{"compound": "α-cristobalite SiO2(101) with 4.9 single silanols per nm²", "system": "O atom (in Cl3H2HfO3Si; bonded to H and Si; accepting an H bond from O, donating an H bond to O; one of 2 alike) of the adsorbed product of the step Si-O-H* + HfCl4 → Si-O-HfCl3* + HCl (earlier: SiCl4 binds at O-H and loses Cl as HCl, then H2O replaces the grafted group's Cl with OH, releasing HCl (three times)), coverage 0.61 per nm²", "method": "HSE06 ΔSCF on r²SCAN+rVV10 geometries", "remark": "not checked against measurements; the product may have lower forms", "core-level O 1s binding-energy shift (relative to O bonded to 2 H in gaseous H2O) [eV]": -1.96}
{"compound": "(0001)-oriented α-Al2O3 with its surface hydroxylated to 15.3 bridging OH per nm²", "system": "O atom (in H2HfO2; bonded to H and Hf; one of 2 alike) of the adsorbed product of the step O-H* + O-Hf(OH)3* → (O)2Hf(OH)2* + H2O (earlier: HfCl4 binds at O-H and loses Cl as HCl, then H2O replaces the grafted group's Cl with OH, releasing HCl (three times)), at a coverage of 0.73/nm²", "method": "HSE06 ΔSCF on r²SCAN+rVV10 geometries", "remark": "not checked against measurements; the product may have lower forms", "core-level O 1s binding-energy shift (relative to O bonded to 2 H in gaseous H2O) [eV]": -4.51}
{"compound": "amorphous InGaZnO4 with 6.9 OH groups/nm²", "system": "O atom (bonded to O and Ga of the surface) of adsorbed atomic O, at a coverage of 0.86/nm²", "method": "HSE06 ΔSCF on r²SCAN+rVV10 geometries", "remark": "not checked against measurements; one small patch, and a learned potential made the glass; the surface is metastable, as it has a lower form; a bond of the surface opens; less sure, as electrons probably drifted into a level that the hole pulls down", "core-level O 1s binding-energy shift (relative to O bonded to 2 H in gaseous H2O) [eV]": -3.44}
{"compound": "monoclinic HfO2(010) between W(110) electrodes", "system": "O atom (bonded to 2 Hf at 2.08 to 2.18 Å and 2 W at 2.18 to 2.22 Å; 1.7 Å into the monoclinic HfO2(010) from the electrode's outer plane) in a stack", "method": "PBEsol ΔSCF on r²SCAN geometries", "remark": "atoms' shifts narrowly missed their lab check; one small model of the interface; the shift's zero is unsure by a few tenths of an eV", "core-level O 1s binding-energy shift (relative to the mean line 3 to 5.5 Å from the metal in the monoclinic HfO2(010)) [eV]": 0.40, "initial-state part of the O 1s shift (relative to the mean line 3 to 5.5 Å from the metal in the monoclinic HfO2(010)) [eV]": 0.91, "final-state (screening) part of the O 1s shift (relative to the mean line 3 to 5.5 Å from the metal in the monoclinic HfO2(010)) [eV]": -0.51}
{"compound": "amorphous In-Ga-Zn oxide (In:Ga:Zn = 3:1:2)", "system": "O atom (neighbours Zn at 1.95 Å (which has 4 O), Zn at 2.15 Å (4 O), In at 2.15 Å (5 O), In at 2.26 Å (5 O); 2.6 Å from the defect) at an O vacancy holding one H (charge +1; as H on metal; the missing O was bonded to 1 In and 3 Zn; nearest metals Zn at 2.0 Å, In at 2.1 Å, Zn at 2.4 Å, Zn at 2.5 Å and Zn at 3.4 Å)", "method": "LAK ΔSCF on r²SCAN geometries", "remark": "not checked against measurements; a learned potential made the glass; without the cell's charged background, about 0.2 eV higher per unit of positive charge", "core-level O 1s binding-energy shift (relative to its element's mean in the defect-free film) [eV]": -0.08}
{"compound": "amorphous HfO2 on an amorphous Al2O3 substrate", "system": "O atom (bonded to 4 Hf at 2.11 to 2.59 Å; 4.5 Å from the defect's centre; 3.4 Å into the amorphous HfO2 from the interface) at an O vacancy (charge +1; spin moment 1 μB; 4.1 Å into the amorphous HfO2 from the interface) in a stack", "method": "PBEsol ΔSCF on HSE06 geometries", "remark": "atoms' shifts narrowly missed their lab check; one small model of the interface; the mean of any spin-split line; includes a wider rearrangement of the stack", "core-level O 1s binding-energy shift (relative to the same atom without the defect) [eV]": 0.19}
{"compound": "Hf0.5Zr0.5O2 (orthorhombic, (100) orientation) on SiO2 (amorphous)", "system": "O atom (bonded to 2 Zr at 2.03 to 2.10 Å and 1 Hf at 2.15 Å; 5.8 Å into the orthorhombic Hf0.5Zr0.5O2 from the interface) in a stack", "method": "HSE06 ΔSCF", "remark": "atoms' shifts narrowly missed their lab check; one small model of the interface; the alloy is an ordered stand-in", "core-level O 1s binding-energy shift (relative to the mean line inside the orthorhombic Hf0.5Zr0.5O2) [eV]": -0.11}
{"compound": "Al2O3 on Al0.25Ga0.75N(0001)", "system": "O atom (bonded to 3 Al at 1.78 to 2.00 Å; 6.4 Å from the defect's centre; 5.0 Å into the amorphous Al2O3 from the interface at the Ga face (0001) of Al0.25Ga0.75N) at an O vacancy (charge 0; 3.2 Å into the amorphous Al2O3 from the interface at the N face (000-1) of Al0.25Ga0.75N) in a stack", "method": "HSE06 ΔSCF", "remark": "atoms' shifts narrowly missed their lab check; one small model of the interface; the glass has partly ordered", "core-level O 1s binding-energy shift (relative to the mean line inside the amorphous Al2O3 without the defect) [eV]": -0.32}
{"compound": "O1 Zn1", "system": "nearest-neighbor N_O–H_i pair, charge 0, atom: O with 4 Zn at 1.97 to 1.99 Å, 2.8 Å from the defect", "method": "HSE06 ΔSCF on r²SCAN geometries", "remark": "such values missed their lab check", "core-level O 1s binding-energy shift (relative to the perfect crystal) [eV]": -0.09}
{"compound": "amorphous multicomponent oxide with In, Ga and Zn cations in a mole ratio of 4:2:3", "system": "O atom (of a hydroxyl; neighbours Zn at 2.02 Å (which has 4 O), Zn at 2.05 Å (4 O), In at 2.30 Å (6 O); H at 0.993 Å; 0.99 Å from the defect) at interstitial H (charge +1; as a hydroxyl; nearest metals Zn at 2.3 Å, Zn at 2.4 Å, In at 2.7 Å, In at 2.8 Å and Ga at 2.9 Å)", "method": "LAK ΔSCF on r²SCAN geometries", "remark": "a learned potential made the glass; the structure isn't a minimum in HSE06; includes a lasting rearrangement of the glass; without the cell's charged background, about 0.2 eV higher per unit of positive charge", "core-level O 1s binding-energy shift (relative to its element's mean in the defect-free film) [eV]": 1.62}
{"compound": "amorphous multicomponent oxide with In, Ga and Zn cations in a mole ratio of 1:3:2", "system": "O atom (of a hydroxyl; neighbours Ga at 1.99 Å (which has 5 O), Ga at 2.00 Å (4 O), In at 2.44 Å (6 O); H at 0.970 Å; 0.97 Å from the defect) at interstitial H (charge +1; as a hydroxyl; nearest metals Ga at 2.5 Å, Ga at 2.6 Å, In at 2.9 Å, In at 3.3 Å and Zn at 3.5 Å)", "method": "HSE06 ΔSCF on r²SCAN geometries", "remark": "a learned potential made the glass; without the cell's charged background, about 0.2 eV higher per unit of positive charge", "core-level O 1s binding-energy shift (relative to its element's mean in the defect-free film) [eV]": 2.35}
{"compound": "clean NiAl(110)", "system": "O atom (bonded to Mo, and to Al of the surface; one of 2 alike) of intact adsorbed MoO2Cl2, at a coverage of 1.08/nm²", "method": "r²SCAN ΔSCF on r²SCAN+rVV10 geometries", "remark": "not checked against measurements", "core-level O 1s binding-energy shift (relative to O bonded to Mo in gaseous MoO2Cl2, after adding the adsorbate-free surface's work function) [eV]": -3.63, "initial-state part of the O 1s shift (relative to O bonded to Mo in gaseous MoO2Cl2, after adding the adsorbate-free surface's work function) [eV]": -0.86, "final-state (screening) part of the O 1s shift (relative to O bonded to Mo in gaseous MoO2Cl2, after adding the adsorbate-free surface's work function) [eV]": -2.77}
{"compound": "amorphous In-Zn-O with In:Zn = 1:1", "system": "O atom (neighbours Zn at 2.02 Å (which has 4 O), In at 2.08 Å (5 O), In at 2.12 Å (5 O), In at 2.32 Å (6 O); 2.94 Å from the defect) at an O vacancy holding one H (charge +1; as H on metal; the missing O was bonded to 4 In; nearest metals In at 2.1 Å, In at 2.2 Å, In at 2.8 Å, Zn at 3.2 Å and In at 3.2 Å)", "method": "r²SCAN ΔSCF", "remark": "not checked against measurements; a learned potential made the glass; includes a lasting rearrangement of the glass; without the cell's charged background, about 0.2 eV higher per unit of positive charge", "core-level O 1s binding-energy shift (relative to its element's mean in the defect-free film) [eV]": 0.19}
{"compound": "amorphous HfO2 with 6.7 OH per nm²", "system": "O atom (in Cl4MoO; bonded to Mo) of reacted MoOCl4 (split into Cl3MoO (on O) and Cl (on Hf)), coverage 0.84 per nm²", "method": "PBEsol ΔSCF on r²SCAN+rVV10 geometries", "remark": "not checked against measurements; one small patch, and a learned potential made the glass; other products may be lower; less sure, as electrons probably drifted into a level that the hole pulls down", "core-level O 1s binding-energy shift (relative to O bonded to Mo in gaseous MoOCl4) [eV]": -3.00}
{"compound": "amorphous In-Ga-Zn oxide (In:Ga:Zn = 2:3:1)", "system": "O atom (neighbours Zn at 1.96 Å (which has 4 O), Zn at 2.02 Å (4 O), In at 2.15 Å (5 O), In at 2.20 Å (5 O)), defect-free, quenched sample 1", "method": "HSE06 ΔSCF on r²SCAN geometries", "remark": "not checked against measurements; a learned potential made the glass", "core-level O 1s binding-energy shift (relative to its element's mean in the defect-free film) [eV]": 0.09}
{"compound": "p(2×2)-O/Ir(111) (0.25 ML, fcc hollow)", "system": "O atom (bonded to C; O-C 1.17 Å) of intact adsorbed CoCp(CO)2, at a coverage of 0.98/nm²", "method": "PBEsol ΔSCF on r²SCAN+rVV10 geometries", "remark": "not checked against measurements; partly dissociated, with a bond stretched by over 18%; at best metastable, as a reacted form is lower; a bond of the surface opens", "core-level O 1s binding-energy shift (relative to O bonded to C in gaseous CoCp(CO)2, after adding the adsorbate-free surface's work function) [eV]": -2.22}